DFT results

formula & space group & method & formation energy from the elements [eV atom⁻¹] \\
\hline
ordered ZrS1.5Se0.5 & P-3m1 & MACE-MPA-0+D3(BJ) (machine-learned potential) & -1.57 \\
Al2B2N3P & P3m1 & PBE+D3(BJ) & -0.65 \\